r²SCAN+SOC predicts that Ga replacing In (GaIn) in titanium indium nitride (Ti₂InN) (space group R3̄m) (substitution level 1/7) has an energy of substitution of -0.3 eV.
PET-OMAD-S (machine-learned potential) predicts that Ti substituting for Zr (site 1 of 2) in Zr3Ir2NiZnAl2 (space group Cm) (1 in 9) has an energy of substitution of 0.4 eV.
r²SCAN gives Mg replacing Ag (MgAg) (site 3 of 4) in intermetallic Ag₂Cu₃In (space group P3m1) (substitution level 1/16) an energy of substitution of -0.5 eV.
MACE-MPA-0 (machine-learned potential) predicts that Al substituting for Nb in 2H-NbSe2 (space group P63/mmc) (1 in 8) (remark: doubtful: it includes the strain energy of another functional's geometry) has an energy of substitution of 1.9 eV.
PBEsol predicts that Al substituting for Ga in V4NiGaC2 (space group P-6m2) (1 in 4) has an energy of substitution of 0.1 eV.
r²SCAN gives Al replacing Si (AlSi) (next to 6 Mo, 3 Si and 1 Ti) in titanium molybdenum silicide (Ti₂Mo₄Si₅) (space group C2/c) (substitution level 1/20) an energy of substitution of 0.3 eV.
PET-OMat-S (machine-learned potential) predicts that Co substituting for Mo in Mo2C (space group P-31m) (1 in 18) has an energy of substitution of 1.0 eV.
PBEsol predicts that Si replacing Ge (SiGe) in zirconium palladium aluminum germanide (Zr₃PdAl₃Ge₂) (space group P31m) (substitution level 1/6) has an energy of substitution of -0.2 eV.
r²SCAN gives P replacing C (PC) (site 1 of 4) in Ge₇Si₅C₄ (space group P1) (substitution level 1/8) an energy of substitution of -1.2 eV.
r²SCAN predicts that Au replacing Cu (AuCu) in silver copper fluoride (AgCuF₆) (space group R3̄) (substitution level 1/4) (remark: doubtful: two programs disagree under PBEsol) has an energy of substitution of 1.6 eV.
vdW-DF-cx gives In replacing Zn (InZn) (site 2 of 2) in cadmium zinc sulfide (Cd₂Zn₃S₅) (space group C2) (substitution level 1/9) (remark: doubtful: it includes the strain energy of another functional's geometry) an energy of substitution of 1.6 eV.
SG4 gives W replacing Mo (WMo) (site 3 of 4) in intermetallic TaMo₃ (space group P1̄) (substitution level 1/24) (remark: doubtful: it includes the strain energy of another functional's geometry) an energy of substitution of 0.1 eV.
HSE06 predicts that C replacing Zn (CZn) in zinc telluride (ZnTe) (space group F4̄3m) (substitution level 1/16) has an energy of substitution of 6.3 eV.
r²SCAN predicts that Au replacing Zn (AuZn) in magnesium mercury zinc sulfide (MgHg₂ZnS₄) (space group R3m) (substitution level 1/4) has an energy of substitution of 2.7 eV.
PET-OMat-S (machine-learned potential) gives Ga replacing Sn (GaSn) (next to 3 S) in Sn₂SSe (space group R3m) (substitution level 1/14) (remark: doubtful: it includes the strain energy of another functional's geometry) an energy of substitution of 0.2 eV.
r²SCAN gives Sn replacing Zn (SnZn) in intermetallic Mg₅Ag₅Zn₂ (space group C2/m) (substitution level 1/6) an energy of substitution of -0.1 eV.
r²SCAN gives Ni replacing Ir (NiIr) (site 1 of 3) in calcium iridium indium germanide (Ca₂Ir₄InGe₃) (space group C222) (substitution level 1/12) an energy of substitution of 0.7 eV.
PET-OMAD-S (machine-learned potential) gives Pd replacing Ge (PdGe) (4-fold site) in aluminum germanide (Al₆Ge₅) (space group R3̄c) (substitution level 1/20) an energy of substitution of -0.2 eV.
MS-B86bl predicts that Hf substituting for U in UIr2Si2 (space group I4/mmm) (1 in 6) (remark: doubtful: it includes the strain energy of another functional's geometry) has an energy of substitution of -0.6 eV.
HSE06 predicts that N replacing O (NO) (site 2 of 5) in magnesium zinc oxide (MgZn₄O₅) (space group R3m) (substitution level 1/20) (remark: doubtful: it includes the strain energy of another functional's geometry) has an energy of substitution of 5.4 eV.
MACE-MPA-0 (machine-learned potential) gives K substituting for Ba in BaCaNi2Si2 (space group P4mm) (1 in 4) (remark: doubtful: it relaxed to a cell whose proportions differ from the given one's by over 8%) an energy of substitution of 1.0 eV.
LDA gives Bi replacing Sb (BiSb) in Ga₄GeSb₂Te (space group I4̄2m) (substitution level 1/10) (remark: doubtful: it includes the strain energy of another functional's geometry) an energy of substitution of 0.4 eV.
r²SCAN gives Ca replacing Lu (CaLu) in lutetium tin oxide (Lu₂Sn₂O₇) (space group Fd3̄m) (substitution level 1/8) an energy of substitution of 3.8 eV.
LDA predicts that O replacing S (OS) (site 3 of 3) in wurtzite-stannite Cu₂ZnSnS₄ (substitution level 1/16) (remark: doubtful: it includes the strain energy of another functional's geometry) has an energy of substitution of -0.5 eV.
r²SCAN predicts that Pb substituting for Sr (12-fold site) in Ruddlesden–Popper Sr3Ti2O7 (space group I4/mmm) (1 in 12) has an energy of substitution of 4.7 eV.
SevenNet-0 (machine-learned potential) predicts that Pb replacing Mo (PbMo) in intermetallic MoFe₄Pt (space group F4̄3m) (substitution level 1/4) has an energy of substitution of 2.7 eV.
SCAN predicts that Pb replacing Na (PbNa) (site 3 of 3) in sodium indium chloride (Na₃InCl₆) (space group R3) (substitution level 1/9) (remark: doubtful: it includes the strain energy of another functional's geometry) has an energy of substitution of 3.1 eV.
LDA gives Si replacing Bi (SiBi) in sodium indium bismuth iodide (Na₂InBiI₆) (space group R3) (substitution level 1/4) (remark: doubtful: it includes the strain energy of another functional's geometry) an energy of substitution of 1.0 eV.
r²SCAN gives Si substituting for Ge in Mg2YCu2Ge2 (space group R-3m) (1 in 14) an energy of substitution of 0.0 eV.
MACE-MPA-0 (machine-learned potential) gives Au replacing Ir (AuIr) in intermetallic HfIrCu₄ (space group F4̄3m) (substitution level 1/4) an energy of substitution of 0.0 eV.
rev-vdW-DF2 gives Sn replacing Ga (SnGa) in Nb₄GaC₂P (space group P6̄m2) (substitution level 1/4) (remark: doubtful: it includes the strain energy of another functional's geometry) an energy of substitution of 0.6 eV.
HSE06 predicts that Na replacing Sr (NaSr) in intermetallic LiSrBi (space group Pnma) (substitution level 1/8) (remark: doubtful: it includes the strain energy of another functional's geometry) has an energy of substitution of 1.7 eV.